Calculated properties

GGA-PBEsol predicts that BeZn2CdSeTe3 [Pm] (at 4 GPa) has a lowest optical phonon at the zone centre (negative if imaginary) of 27.35 cm⁻¹.

vdW-DF3-opt1 predicts that SrHfIrAl [F-43m] has a lowest optical phonon at the zone centre (negative if imaginary) of 108.4 cm⁻¹.

GGA-PBEsol predicts that InSb2Te [P-1] ((010) in-plane biaxial strain of -0.5%) has a lowest optical phonon at the zone centre (negative if imaginary) of 35.77 cm⁻¹.

r²SCAN gives Sn2Ge2STe3 [R3m] a lowest optical phonon at the zone centre (negative if imaginary) of 36.19 cm⁻¹, a mean lattice thermal conductivity at 300 K of 1.064 W/(m K), a lattice thermal conductivity across the c axis at 300 K of 1.320 W/(m K), a lattice thermal conductivity along the c axis at 300 K of 0.552 W/(m K) and a mean lattice thermal conductivity at 300 K with a single isotope of each element of 1.071 W/(m K).